{"compound": "Cl diffusion along the coincidence interface of Cu(111) with Al-terminated wurtzite AlN(0001)", "system": "matched at 13:9 surface cells, rotated by 13.9°, AlN strained by -2.2% and -2.2%", "method": "r2SCAN", "remark": "this method missed its lab check; an idealized interface; may depend on the cell's width", "Cl_Cu–V_Cu pair migration barrier along [-101] [eV]": 1.37, "Cl_Cu–V_Cu pair migration barrier along [1-21] [eV]": 1.37}